We ran PBEsol on r²SCAN geometries on interstitial W in amorphous TiB2 (seeded in the largest open-volume sites and relaxed, site-averaged) (remark: the same calculation in r2SCAN missed its lab check; a learned potential made the glass; the glass settled further at some sites; single hops understate the barrier to diffusion) and found that its lowest barrier for a single hop is 2.53 eV.
When a Ga atom (bonded to 4 O at 1.82 to 1.87 Å) in amorphous In-Ga-Zn oxide (In:Ga:Zn = 3:2:1) (defect-free, quenched sample 5) is calculated with r²SCAN (remark: such values missed their lab check; a learned potential made the glass), the ⁷¹Ga quadrupole coupling C_Q (eQV_zz/h) is 12.3 MHz and the quadrupolar asymmetry parameter ηQ is 0.86.
We ran PBEsol on polar orthorhombic (Pca21) HfO2 with Sc on 12.5% of the cation sites and compensating vacancies on 3.12% of the O sites (0% biaxially strained (001) film, disorder represented by a single Hf28Sc4O62 SQS, concerted polarization flip via Pbcm as the oxygens pass between cations from one side of their plane to the other) (remark: the same calculation in r2SCAN+rVV10 missed its lab check; real films switch at far lower fields) and found that its intrinsic coercive field from the maximum slope of the switching path, forward is 16.4 MV/cm and its backward intrinsic coercive field (maximum-slope estimate from the switching path) is 16.5 MV/cm.
We ran CCSD(T)//ωB97X-D3(BJ) on the gas-phase dissociative ionization e⁻ + Ru(CO)(PMe3) → Ru(PMe3) + CO⁺ + 2 e⁻ (remark: not checked against measurements; some of this molecule's thresholds have a large triples correction; a ground state's spin is unsure) and found that its reaction threshold energy from thermochemistry at 0 K is 16.37 eV.
When the band of the wag of CH2 bonded to C and Zn (mixed with the rock of CH3 bonded to C; one mode per cell) at the reacting site after the step O-SiMe3* + ZnEt2 → O-ZnEt* + SiMe3Et (earlier: SiMe3(NMe2) binds at O-H and loses NMe2 as HNMe2) on hydroxylated α-Al2O3(0001), with 15.3 bridging OH per nm² (1.4 nm² cell) is calculated with PBEsol (remark: such values missed their lab check in r2SCAN+rVV10; another conformer than in r2SCAN+rVV10; the product may have lower forms), the ω_harm is 1151 cm-1.
We ran binary-encounter-Bethe (BEB) theory on Hartree-Fock orbitals with an ωB97M-V threshold on gaseous SeCl(NMe2) (name: chloro(dimethylamido)selenium) (remark: this method missed its lab check) and found that its peak total electron-impact ionisation cross-section is 14.5 Å².
We ran LAK on r²SCAN geometries on a Zn atom (bonded to 4 O; 3.55 Å from the defect) at an O vacancy holding two H (charge 0; as two H on metals; the missing O was bonded to 4 In; nearest metals In at 2.1 Å, In at 2.2 Å, In at 2.5 Å, In at 2.5 Å and Ga at 3.6 Å) in amorphous mixed oxide of indium, gallium and zinc in the atomic proportions 3:1:2 (remark: such values missed their lab check; a learned potential made the glass) and found that its ⁶⁷Zn quadrupolar coupling constant C_Q is -11.8 MHz.
We ran r²SCAN+rVV10//rev-vdW-DF2 on NH3 adsorbed on Ir(211) precovered with 1.6 (EtCp) per nm² (1.82 nm² cell) (remark: the same calculation in rev-vdW-DF2 missed its lab check on clean surfaces) and found that its surface binding energy of the adsorbate, Eb (negative if bound) is -1.29 eV.
We ran harmonic transition-state theory on optB88-vdW//rev-vdW-DF2 on the surface reaction BH3_ads → BH2_ads + H_ads on Mo(321) with 10.8 × 10¹⁴ cm⁻² of preadsorbed F (slab area 1.11 × 10⁻¹⁴ cm² per cell) (remark: the same calculation in rev-vdW-DF2 missed its lab check on clean surfaces' barriers) and found that its 300 °C reverse rate constant per site at unit coverages, log10(k/s⁻¹) is 11.2.
We ran r²SCAN+rVV10//rev-vdW-DF2 on the reaction of adsorbed Pt(CH2CHCH2) with adsorbed H to give adsorbed Pt and adsorbed CH3CHCH2 on the (111) surface of platinum (remark: this method puts whole depositions too far uphill) and found that its ΔrE for separately adsorbed species is 0.57 eV.
We ran transition-state theory with Eckart tunneling on ωB97M-V//ωB97X-D3(BJ) on the gas-phase reaction Rh(CH2CHCH2)3 + CH3SH → Rh(CH2CHCH2)2(CH3S) + CH3CHCH2 (remark: this method missed its lab check on rates) and found that its log10 of the per-collision reaction probability at 100 °C in the high-pressure limit is -10.1, its log10 of the per-collision reaction probability at 200 °C in the high-pressure limit is -9.3, its log10 of the per-collision reaction probability at 300 °C in the high-pressure limit is -8.8 and its log10 of the per-collision reaction probability at 400 °C in the high-pressure limit is -8.3.
When Nb dopant on the Si lattice site at the Shockley partial with 30° between its line and Burgers vector in elemental silicon (space group Fd-3m) (Burgers vector 1/6⟨112⟩, line along ⟨110⟩, glide plane (111), core structure: glide set, with its core atoms paired along the line, one defect per 15.4 Å of line) is calculated with r²SCAN (remark: this method missed its lab check), the segregation energy to the dislocation with EF at VBM + 0.14 eV, sign chosen so that positive means attraction is 1.37 eV and the segregation energy to the dislocation with EF at VBM + 0.73 eV, sign chosen so that positive means attraction is 0.94 eV.
When a Nb–vacancy defect pair (NbHf–VO) in baddeleyite-type hafnium(IV) oxide (charge -1, spin 1, on the O site with 4 Hf at a mean 2.20 Å, about C1 symmetry, nucleus: O with 2 Hf at 2.00 to 2.07 Å and 1 Nb at 2.14 Å, 2.14 Å from the atom with the most spin) is calculated with HSE06, the isotropic part of the ¹⁷O hyperfine tensor is 2.36 MHz, the axial component of the ¹⁷O hyperfine tensor, (A∥ − A_iso)/2 is -1.92 MHz, the ¹⁷O quadrupole coupling constant is -1.36 MHz, the electric field gradient asymmetry parameter is 0.66, the integrated spin magnetization in the atom's Voronoi volume is 0.075 electrons and the s-orbital spin population in the atom's PAW sphere is -0.001 electrons.
When an O atom (bonded to S, and to W of the surface) of intact adsorbed MeSO3H on clean W(110) surface (coverage = 0.88/nm2) is calculated with r²SCAN on r²SCAN+rVV10 geometries (remark: at best metastable, as a reacted form is lower), the O Bader charge (ground state) is -1.37 e, the final-state Bader charge of O, including the core-hole charge is -0.81 e and the number of electrons gained by the adsorbate on core-hole formation from Bader analysis, which overestimates the charge transfer is 0.35.
When an In atom (neighbours O at 2.01, 2.02, 2.12, 2.33 and 2.43 Å; nearest metal In at 3.14 Å; 3.89 Å from the defect) at interstitial H (charge +1; as a hydroxyl; nearest metals Ga at 2.3 Å, Ga at 2.6 Å, In at 2.8 Å, Zn at 2.9 Å and In at 3.0 Å) in a-InGaZnO4 model prepared by cooling at 3 K/ps is calculated with LAK ΔSCF on r²SCAN geometries (remark: not checked against measurements; a learned potential made the glass; includes a lasting rearrangement of the glass; without the cell's charged background, about 0.2 eV higher per unit of positive charge), the In 3d core-level shift (CLS) from the mean In binding energy in the pristine film is -0.07 eV.
We ran HSE06 ΔSCF on r²SCAN geometries on a Zn atom (with a share of the trapped electrons; neighbours O at 1.93, 2.04 and 2.14 Å; nearest metal In at 2.77 Å; 3.76 Å from the defect) at interstitial H (charge -1; as a hydroxyl; nearest metals Zn at 2.5 Å, Zn at 2.7 Å, In at 2.8 Å, In at 2.8 Å and In at 3.0 Å) in amorphous In-Zn oxide (In:Zn = 1:1) (remark: not checked against measurements; a learned potential made the glass; it may ionize in a larger cell; metals trap two of the electrons, and in HSE06 such forms are almost never as stable as charge +1; without the cell's charged background, about 0.2 eV higher per unit of positive charge) and found that its Zn 2p core-level shift (CLS) from the mean Zn binding energy in the pristine film is 0.39 eV.